Simulation summary

Compound	Symmetry	Method	Result
RbTlAg2Cl6 (rubidium thallium silver chloride)	R3	r²SCAN+rVV10	electron effective mass in the ab plane 0.60 m_0; electron effective mass along the c axis 1.1 m_0
V3O13P3	P21/m	r²SCAN+U	n(V 3d) per atom summed over filled states 3.0; centroid of the occupied V 3d PDOS (E_VBM = 0) -3.57 eV; n(P 3p) per atom summed over filled states 1.0; centroid of the occupied P 3p PDOS (E_VBM = 0) -6.87 eV; n(O 2p) per atom summed over filled states 5.0; centroid of the occupied O 2p PDOS (E_VBM = 0) -4.61 eV
monoclinic SiP2O7	P21/c	r²SCAN shifted to the HSE06 gap	n∞ 1.59; ε_inf 2.54; refractive index n (λ = 589 nm) 1.60; static electronic birefringence 0.014; optical anisotropy Δn (589 nm) 0.014; Abbe number Vd 96
YNiAs2 (yttrium nickel arsenide)	P4/nmm	r2SCAN meta-GGA	lightness (L*) 76; CIELAB a* 3; CIE b* 7; colour coordinate C* (CIELAB) 8